binary-encounter-Bethe (BEB) theory on G0W0 levels//ωB97X-D3(BJ) predicts that gaseous Cu(NH2)(acac) (name: (acetylacetonato)(amido)copper) (remark: not checked against measurements) has a peak total electron-impact ionization cross section of 21.6 Å² and an electron energy at the peak of the ionization cross section of 89 eV.

binary-encounter-Bethe (BEB) theory on G0W0 levels//ωB97X-D3(BJ) predicts that gaseous MoMeF (name: fluoro(methyl)molybdenum) (remark: not checked against measurements) has a peak total electron-impact ionization cross section of 10.5 Å² and an electron energy at the peak of the ionization cross section of 77 eV.

binary-encounter-Bethe (BEB) theory on Hartree-Fock orbitals with an ωB97M-V threshold gives gaseous BH2Et (name: ethylborane) (remark: this method missed its lab check) a peak total electron-impact ionization cross section of 8.23 Å².

binary-encounter-Bethe (BEB) theory on G0W0 levels//ωB97X-D3(BJ) gives gaseous In(OH2) (name: aquaindium) (remark: this method missed its lab check) a peak total electron-impact ionization cross section of 8.53 Å².

binary-encounter-Bethe (BEB) theory on Hartree-Fock orbitals with an ωB97M-V threshold predicts that gaseous BCl2(dmp) (name: dichloro(3-dimethylaminopropyl)borane) (remark: this method missed its lab check) has a peak total electron-impact ionization cross section of 22.7 Å².

binary-encounter-Bethe (BEB) theory on Hartree-Fock orbitals with an ωB97M-V threshold predicts that gaseous Sn(NEtMe)2 (name: bis(ethylmethylamido)tin) (remark: this method missed its lab check) has a peak total electron-impact ionization cross section of 25.0 Å².

binary-encounter-Bethe (BEB) theory on G0W0 levels//ωB97X-D3(BJ) predicts that gaseous Et2O (name: diethyl ether) (remark: this method missed its lab check) has a peak total electron-impact ionization cross section of 13.6 Å².

binary-encounter-Bethe (BEB) theory on G0W0 levels//ωB97X-D3(BJ) predicts that gaseous ZrHCl (name: chlorohydridozirconium) (remark: not checked against measurements) has a peak total electron-impact ionization cross section of 10.1 Å² and an electron energy at the peak of the ionization cross section of 59 eV.

binary-encounter-Bethe (BEB) theory on Hartree-Fock orbitals with an ωB97M-V threshold predicts that gaseous SiHFI (name: fluoroiodosilyl radical) (remark: this method missed its lab check) has a peak total electron-impact ionization cross section of 9.12 Å².

binary-encounter-Bethe (BEB) theory on G0W0 levels//ωB97X-D3(BJ) gives gaseous Ga(OMe)2 (name: dimethoxogallium) (remark: this method missed its lab check) a peak total electron-impact ionization cross section of 13.0 Å².

binary-encounter-Bethe (BEB) theory on Hartree-Fock orbitals with an ωB97M-V threshold predicts that gaseous WCl5(py) (name: pentachloro(pyridine)tungsten) (remark: not checked against measurements; its ionization threshold is unsure) has a peak total electron-impact ionization cross section of 30.2 Å² and an electron energy at the peak of the ionization cross section of 74 eV.

binary-encounter-Bethe (BEB) theory on Hartree-Fock orbitals with an ωB97M-V threshold predicts that gaseous CH2BrI (name: bromoiodomethane) (remark: this method missed its lab check) has a peak total electron-impact ionization cross section of 11.7 Å².

binary-encounter-Bethe (BEB) theory on Hartree-Fock orbitals with an ωB97M-V threshold predicts that gaseous Zn(NEtMe) (name: (ethylmethylamido)zinc) (remark: this method missed its lab check) has a peak total electron-impact ionization cross section of 13.9 Å².

binary-encounter-Bethe (BEB) theory on Hartree-Fock orbitals with an ωB97M-V threshold predicts that gaseous GeOBr (name: bromooxogermanium) (remark: this method missed its lab check; its ionization threshold is unsure) has a peak total electron-impact ionization cross section of 8.03 Å².

binary-encounter-Bethe (BEB) theory on G0W0 levels//ωB97X-D3(BJ) predicts that gaseous AlF2I (name: difluoroiodoaluminium) (remark: this method missed its lab check) has a peak total electron-impact ionization cross section of 9.36 Å².

binary-encounter-Bethe (BEB) theory on G0W0 levels//ωB97X-D3(BJ) predicts that gaseous BiF3 (name: bismuth trifluoride) (remark: this method missed its lab check) has a peak total electron-impact ionization cross section of 7.39 Å².

binary-encounter-Bethe (BEB) theory on G0W0 levels//ωB97X-D3(BJ) gives gaseous SnMe3(NC4H8) (name: trimethyl(pyrrolidino)tin) (remark: this method missed its lab check) a peak total electron-impact ionization cross section of 28.0 Å².

binary-encounter-Bethe (BEB) theory on G0W0 levels//ωB97X-D3(BJ) gives gaseous CuCl(py) (name: chloro(pyridine)copper) (remark: not checked against measurements) a peak total electron-impact ionization cross section of 19.4 Å² and an electron energy at the peak of the ionization cross section of 88 eV.

binary-encounter-Bethe (BEB) theory on Hartree-Fock orbitals with an ωB97M-V threshold predicts that gaseous Y(OH)(OiPr)2 (name: hydroxodiisopropoxoyttrium) (remark: not checked against measurements) has a peak total electron-impact ionization cross section of 25.1 Å² and an electron energy at the peak of the ionization cross section of 81 eV.

binary-encounter-Bethe (BEB) theory on G0W0 levels//ωB97X-D3(BJ) predicts that gaseous GaCl3(NCMe) (name: (acetonitrile)trichlorogallium) (remark: this method missed its lab check) has a peak total electron-impact ionization cross section of 19.2 Å².

binary-encounter-Bethe (BEB) theory on G0W0 levels//ωB97X-D3(BJ) gives gaseous GeH2(PH3) (name: dihydrido(phosphine)germanium) (remark: this method missed its lab check) a peak total electron-impact ionization cross section of 10.5 Å².

binary-encounter-Bethe (BEB) theory on Hartree-Fock orbitals with an ωB97M-V threshold predicts that gaseous SO2Br2 (name: dibromodioxosulfur) (remark: this method missed its lab check) has a peak total electron-impact ionization cross section of 11.5 Å².

binary-encounter-Bethe (BEB) theory on G0W0 levels//ωB97X-D3(BJ) predicts that gaseous CMe (name: methylcarbon) (remark: this method missed its lab check) has a peak total electron-impact ionization cross section of 5.27 Å².

binary-encounter-Bethe (BEB) theory on G0W0 levels//ωB97X-D3(BJ) gives gaseous AlCl2(OSiH3) (name: dichloro(siloxo)aluminium) (remark: this method missed its lab check) a peak total electron-impact ionization cross section of 14.6 Å².

binary-encounter-Bethe (BEB) theory on Hartree-Fock orbitals with an ωB97M-V threshold predicts that gaseous ZnMeEt (name: ethyl(methyl)zinc) (remark: this method missed its lab check) has a peak total electron-impact ionization cross section of 11.7 Å².

binary-encounter-Bethe (BEB) theory on G0W0 levels//ωB97X-D3(BJ) predicts that gaseous Ge(MeCp)2 (name: bis(methylcyclopentadienyl)germanium) (remark: this method missed its lab check) has a peak total electron-impact ionization cross section of 35.1 Å².

binary-encounter-Bethe (BEB) theory on G0W0 levels//ωB97X-D3(BJ) predicts that gaseous Cu(acac)(N2) (name: (acetylacetonato)(dinitrogen)copper) (remark: not checked against measurements) has a peak total electron-impact ionization cross section of 22.7 Å² and an electron energy at the peak of the ionization cross section of 89 eV.

binary-encounter-Bethe (BEB) theory on G0W0 levels//ωB97X-D3(BJ) gives gaseous CoF2(NH2) (name: amidodifluorocobalt) (remark: not checked against measurements) a peak total electron-impact ionization cross section of 8.34 Å² and an electron energy at the peak of the ionization cross section of 112 eV.

binary-encounter-Bethe (BEB) theory on G0W0 levels//ωB97X-D3(BJ) predicts that gaseous CoCp(NH3) (name: ammine(cyclopentadienyl)cobalt) (remark: not checked against measurements) has a peak total electron-impact ionization cross section of 22.0 Å² and an electron energy at the peak of the ionization cross section of 78 eV.

binary-encounter-Bethe (BEB) theory on G0W0 levels//ωB97X-D3(BJ) gives gaseous Hf(SH)4 (name: tetrakis(sulfanyl)hafnium) (remark: not checked against measurements) a peak total electron-impact ionization cross section of 21.5 Å² and an electron energy at the peak of the ionization cross section of 61 eV.

binary-encounter-Bethe (BEB) theory on G0W0 levels//ωB97X-D3(BJ) predicts that gaseous ScCl3 (name: scandium trichloride) (remark: not checked against measurements) has a peak total electron-impact ionization cross section of 13.6 Å² and an electron energy at the peak of the ionization cross section of 69 eV.

binary-encounter-Bethe (BEB) theory on G0W0 levels//ωB97X-D3(BJ) predicts that gaseous TiCl4(AsH3) (name: (arsine)tetrachlorotitanium) (remark: not checked against measurements) has a peak total electron-impact ionization cross section of 22.5 Å² and an electron energy at the peak of the ionization cross section of 67 eV.